PdNi2Si6 (I4/mmm) (at 4.5 GPa) was studied in PET-OMAD-S (machine-learned potential), where its volume equals 14 Å³ per atom.
In the lab, unstrained SrHfO3 (cubic perovskite, Pm-3m) shows a band gap of 6.1 eV. Within HSE06@PBE, SrHfO$_{3}$ (Imma, no. 74) (biaxial ε$_{∥}$ = -1.5%, (001) plane) is found to have a calculated band gap of 5.7 eV.
Within DFT (PBEsol), MgZn2O3 (Cm) (Cm order with 39% unlike pairs) is found to have a formation energy of -1.9 eV per atom.
Within DFT-LDA, W$_{4}$CoAg (R-3m, no. 166) (lattice fixed to that of W$_{4}$CoCu) is found to have a calculated band gap of 0.0 eV.